Computed values

1. gas-phase reaction PH2(NH2) → PH2 + NH2: a collision-limit estimate on PBE0-D3(BJ) (remark: not checked against measurements) log10 of an upper bound on the high-pressure rate constant in s⁻¹ (200 °C) -16.5, log10 of an upper bound on the high-pressure rate constant in s⁻¹ (300 °C) -10.6, log10 of an upper bound on the high-pressure rate constant in s⁻¹ (400 °C) -6.4
2. m-Hf$_{0.5}$Zr$_{0.5}$O$_2$ (011) slab in vacuum (P21/c, 8 cation layers), clean (1×2) slab, Hf planes alternating with Zr planes: PBEsol on r²SCAN+rVV10 geometries (remark: not checked against measurements) surface energy (mean of both faces) 1.56 J/m2, energy relative to the bulk monoclinic (P21/c) phase 457.1 meV per cation, magnitude of the difference between its faces' vacuum levels 0.00 eV
3. antipolar Pbca-Hf$_{0.5}$Zr$_{0.5}$O$_2$ with 18.8% of the host cations replaced by yttrium and 4.69% of the oxygen sites left vacant to compensate, σ = 0, single SQS configuration, Hf$_{13}$Zr$_{13}$Y$_6$O$_{61}$: r²SCAN (remark: the antipolar phase is strongly distorted; a more distorted form of the stress-free antipolar phase is lower) shortest edge of the pseudocubic cell 5.111 Å, middle edge of the pseudocubic cell 5.158 Å, longest edge of the pseudocubic cell 5.231 Å
4. La-doped polar orthorhombic Hf$_{0.5}$Zr$_{0.5}$O$_2$ (Pca2₁) with La on 6.25% of cation sites and charge-compensating vacancies on 1.56% of O sites, ε$_{biax}$ = -1%, (001) film, one Hf$_{15}$Zr$_{15}$La$_2$O$_{63}$ SQS, monodomain, axes: 1 long, 3 along P (P = 0 in fluorite): r²SCAN+rVV10 (remark: not checked against measurements) elastic constant C44 89 GPa, elastic constant C55 86 GPa, elastic constant C66 123 GPa
5. bare TiN(100) versus amorphous SiO$_2$ with 4.1 OH per nm², initial uptake of bis(cyclopentadienyl)dihydridomolybdenum after the inhibitor (dimethylamino)trimethylsilane (100 Pa; a layer with a one-molecule gap in each cell wherever it stays), precursor pressure of 10 Pa: transition-state theory on rev-vdW-DF2//r²SCAN+rVV10 (no better than guessing on published processes) (remark: this method missed its lab check on sticking probabilities; first steps on ideal surfaces, not a film's selectivity; one patch of a glass that a learned potential made; the slab has a lower form; this approach missed its lab check on selectivity; uptake on SiO2 is rough; uptake on TiN(100) may be too high) log10 of the uptake rate on TiN(100) over that on SiO2 (150 °C) 26.5, log10 of the uptake rate on TiN(100) over that on SiO2 (250 °C) 22.2
6. third intermediate in the aqueous oxidation of the In-P bond of In(OH)2(H2O)-PH2 (a cluster model of InP) by H2O2 with H3O⁺, 3 further explicit waters, etchant at 1 mol/L, its parts already together, multistep oxidation; at this point: with the bond whole and a new group other than water on the metal after the oxidant has split: ωB97M-V/SMD//B3LYP-D4 In-P Wiberg bond order (bond to the leaving group) 0.55, intrinsic atomic orbital charge on the central In 1.43 e, intrinsic atomic orbital charge on the leaving P 0.76 e
7. wurtzite GaN with In on 16.7% of the cation sites, (0001) film at 0% biaxial strain, one quasi-random Ga40In8N48 cell: r²SCAN (remark: not checked against measurements) longitudinal sound speed along c at open circuit 7.60 km/s
8. dissociation step *CCHCHCHC → *CHCHCHC + *C on the (10$\bar{1}$1) facet of Ru: harmonic transition-state theory on r²SCAN+rVV10//rev-vdW-DF2 (remark: the same calculation in rev-vdW-DF2 missed its lab check on barriers) log10 of the forward rate constant in s⁻¹ (200 °C) -1.5, log10 of the forward rate constant in s⁻¹ (300 °C) 1.1, log10 of the forward rate constant in s⁻¹ (400 °C) 2.9, log10 of the backward rate constant in s⁻¹ (300 °C, per site at unit coverages) -5.0
9. a-Ga-Zn-O (cation ratio Ga:Zn = 1:5), Zn atom (neighbours O at 1.95, 2.00, 2.05 and 2.07 Å; nearest metal Zn at 2.74 Å; 3.98 Å from the defect) at an O vacancy (charge +1; the missing O was bonded to 4 Zn; nearest metals Zn at 1.8 Å, Zn at 2.1 Å, Zn at 2.3 Å, Zn at 2.5 Å and Zn at 3.4 Å): r²SCAN (remark: a learned potential made the glass; this form is never the stable one in HSE06) net s spin on the atom (in its PAW sphere) 0.003 electrons, net p spin on the atom (in its PAW sphere) 0.002 electrons, net d spin on the atom (in its PAW sphere) 0.001 electrons
10. the aqueous cleavage of the B-O bond of B(OH)2-OB(OH)2 (a cluster model of B2O3) by water, 3 further explicit waters, in pure water, associative path: ωB97M-V/SMD//B3LYP-D4 (remark: this method missed its lab check) Gibbs energy of the reactant complex relative to the separated reactants (25 °C) 8.5 kJ/mol, Gibbs energy of the first transition state relative to the separated reactants (B-O forms, 25 °C) 37.6 kJ/mol, Gibbs energy of the first intermediate relative to the separated reactants (adduct, 25 °C) 31.2 kJ/mol, Gibbs energy of the second intermediate relative to the separated reactants (adduct, 25 °C) 47.7 kJ/mol, Gibbs energy of the third intermediate relative to the separated reactants (adduct, 25 °C) 47.9 kJ/mol, Gibbs energy of the fourth transition state relative to the separated reactants (B-O breaks, 25 °C) 49.0 kJ/mol
11. gas-phase reaction GeF4 + NH3 → GeF3(NH2) + HF: CCSD(T)//PBE0-D3(BJ) (remark: not checked against measurements; the barrier from the reactants' complex may be much higher) activation enthalpy at 298 K (one step, from separated reactants) 43.8 kJ/mol
12. GaInO$_4$Zn [R3m], Ag$_{Zn}$: HSE06 emission width at 300 K (electron capture at charge +1) 0.65 eV
13. atomic N adsorbed on hydroxylated monoclinic HfO2(-111), with 2.3 terminal OH and 2.3 bridging OH per nm², at an adsorbate coverage of 0.76 per square nanometre: r²SCAN+rVV10 (remark: not checked against measurements; a bond of the surface opens) adsorption energy (negative if bound) -1.66 eV, adsorption energy (against half a free N2 molecule) 3.13 eV
14. a-Si$_3$N$_4$ with 4.3 NH$_2$/nm² and 4.3 NH/nm², reaction [C5H7O2]* + Ru(EtCp)(NC4H4) → EtCp* + [C5H7O2]Ru(NC4H4) (Ru(EtCp)(NC4H4) = (ethylcyclopentadienyl)(pyrrolyl)ruthenium) at a full inhibitor layer of acetylacetone (enol) (bound by Hacac + NH2* → C5H7O2* + NH3; 3.4 per nm²), less one molecule per cell,, in-plane cell area 1.16 nm²: ωB97M-V//r²SCAN+rVV10 (remark: not checked against measurements; from a constrained structure, not a true saddle; its edge-sharing tetrahedra may be unusually reactive; one patch of a glass that a learned potential made; the slab has a lower form) transition-state energy (relative to the separated reactants) 5.66 eV, activation barrier (from the adsorbed state) 6.67 eV
15. precursor complex for gas-phase conversion of Si(CH$_3$)$_3$(OCH$_3$) and C$_6$H$_5$OH into Si(CH$_3$)$_3$(OC$_6$H$_5$) and CH$_3$OH, singlet; second reactant: a molecular model of a phenolic hydroxyl; surface modeled: an oxidised carbon mask, or a resist: PBE0-D3(BJ)//ωB97X-D3(BJ) (remark: not checked against measurements) enthalpy at 298 K relative to the separated reactants -35.5 kJ/mol
16. an isolated pair of neutral Ge and Ta atoms, lowest electronic state found, relative to the separate atoms: scalar-relativistic PBE0 (remark: not checked against measurements) interaction energy (0.8 Å apart) 464.6 eV, interaction energy (0.9 Å apart) 282.3 eV